half-Heusler NiHfSi; LDA; electron band mass: 0.61 m0
3C-silicon carbide (F4̄3m, no. 216), -1% uniaxial strain along [110]; r²SCAN; electron band mass: 0.29 m0; vs experimental value: unstrained SiC (zincblende, F-43m): electron mass 0.31 m_e
beta-lithium antimonide, +1.6% uniaxial strain along [110]; GGA-PBEsol; electron band mass: 0.37 m0
antifluorite lithium telluride (Fm3̄m, no. 225), +1.2% uniaxial strain along [111]; mBJ; electron band mass: 0.39 m0
AlInO₃ (R3m, no. 160), -2.4% biaxial strain in the (0001) plane; GGA-PBE; electron band mass: 0.27 m0
ordered Ga₀.₅Al₀.₅P (P4̄m2, no. 115); r²SCAN; electron band mass: 0.48 m0
ordered Ga₀.₅Al₀.₅P₀.₅Sb₀.₅ (P3m1, no. 156); GGA-PBE (remark: doubtful: the gap is so narrow that the bands may be inverted); electron band mass: 0.20 m0
Ruddlesden-Popper barium orthostannate, +1.6% uniaxial strain along [001]; GLLB-SC; electron band mass: 0.45 m0
CaAl2C2 (P-3m1); GGA-PBE; electron band mass: 0.39 m0
3C-gallium phosphide, -1% biaxial strain in the (001) plane; GGA-PBEsol; electron band mass: 0.31 m0; vs experimental value: GaP (F-43m): electron mass 0.25 m_e (n-type, cyclotron mass, B along [100], pulsed-field cyclotron resonance)
BaFCl (P4/nmm), on the lattice of SrFCl; PBE+D3; electron band mass: 0.48 m0
Ga2AlP2Sb (I-4m2); GGA-PBEsol; electron band mass: 0.10 m0
zinc-blende cadmium telluride (F4̄3m, no. 216), +0.5% biaxial strain in the (001) plane; GGA-PBEsol; electron band mass: 0.05 m0; vs experimental value: unstrained CdTe (zincblende, F-43m): electron mass 0.11 m_e (300 K)
InAlP2 (P-4m2); GLLB-SC; electron band mass: 0.37 m0
Al₂InPAs₂ (I4̄m2, no. 119), +1.5% biaxial strain in the (001) plane; GGA-PBEsol; electron band mass: 0.10 m0
rock-salt sodium fluoride, at 3 GPa; revPBE; electron band mass: 0.58 m0